Computed values

According to LDA, a neutral Ti-on-Al antisite (site 4 of 5) in TiMoAl10 [P312] (36-atom cell) has a near-Fermi-level density of states (DOS, window half-width ≈ 0.4 eV) of 0.477 states/eV per atom. At the PBE level, a (110) thin film of TaV4 (~8 Å slab cut parallel to {321} of the cubic parent structure, with Nb occupying the outermost V sites) shows a near-Fermi-level density of states (DOS, window half-width ≈ 0.2 eV) of 1.359 states/eV per atom. According to AM05, ordered Rb0.25Na0.75F [Pm-3m, no. 221] has an electron effective mass of 0.54 m_e. According to PBEsol, the (110) surface plane of TiTaSi4 [F222, no. 22] (thickness t = 8.3 Å) has an average nearest-neighbour interatomic distance of 2.503 Å, a separation of the film's two opposite outermost atomic planes of 7.237 Å and a minimum interatomic distance of 2.461 Å.